Within r2SCAN shifted to the HSE06 gap, orthorhombic CuCoGeS₄ [Imma] is found to have a long-wavelength refractive index of 3.48, a high-frequency relative permittivity of 12.1, a 589 nm refractive index of 4.16, a birefringence in the long-wavelength limit of 0.018, a double refraction for 589 nm light of 0.117 and a direct absorption edge (α = 1 μm⁻¹) of 1.12 eV. orthorhombic Ag₄IBr₃ [Pmn2₁] was studied in r2SCAN+rVV10, where its hull distance equals 61 meV atom⁻¹, its atomization energy per atom equals 2.66 eV per atom, its crystal density equals 5.38 g cm⁻³ and its formation energy per atom including spin-orbit coupling equals -0.325 eV per atom.